Zr<sub>2</sub>Pt<sub>4</sub>Al<sub>3</sub> [Cmce]; r2SCAN meta-GGA; resistivity times mean free path along worst axis 26.5 ×10⁻¹⁶ Ω m²
Mn2CoAl3 [P4/mmm]; r2SCAN meta-GGA; field gradient Vzz (Mn) 4.39 ×10²¹ V/m²; field gradient's asymmetry (Mn) 0.00; quadrupole coupling size (Mn) 35.0 MHz; highest NQR line (Mn) 10.5 MHz; field gradient Vzz (Co) 1.59 ×10²¹ V/m²; field gradient's asymmetry (Co) 0.00
Hf(AsO<sub>4</sub>)F [C2/m]; r2SCAN meta-GGA; shear modulus 58.3 GPa; Young's modulus 152 GPa; Poisson ratio 0.30; density 6.24 g/cm³; hydrostatic bulk modulus 125 GPa; universal anisotropy index 1.5
Mo2Te3Se [P3m1]; r2SCAN+rVV10; calculated least direct gap with spin-orbit coupling 0.73 eV